Calculated properties

We ran r2SCAN+U and HSE06 on CaLaMnCrO6 (Pc, No. 7) and found that its static dielectric constant is 22.5. When CaIrO3-type Fe2O3 is calculated with r2SCAN+U and HSE06, the static dielectric constant is 40.7. Experimentally, Fe2O3 (α, R-3c) has a static permittivity of 25 (298 K). We ran r2SCAN and r2SCAN+rVV10 on Ba3AlS4Cl (Pnma) and found that its static dielectric constant is 12.1. When SrVTeO6 (P312, No. 149) is calculated with r2SCAN and HSE06, the static dielectric constant is 11.8.